Computed values

r²SCAN+rVV10//rev-vdW-DF2 run on HCHO* → HCO* + H* on Rh(111) already carrying 11.9 × 10¹⁴ F adatoms/cm², surface cell area 1.01 nm² (remark: the same calculation in rev-vdW-DF2 missed its lab check on clean surfaces' barriers; the barrier may be too high, as the path starts above the reactants' lowest state; only an estimate, as no saddle converged; the slab's lower magnetic state isn't used) finished: activation barrier from the adsorbed reactant = 1.29 eV, energy of the transition state less that on the clean surface, both relative to the gas = 1.15 eV